First-principles data

| Formula | Space group | Functional | Bulk modulus [GPa] |
|---|---|---|---|
| titanium germanide Ti$_{3}$Ge | Pm-3n | PET-OMat-S (machine-learned potential) | 115 |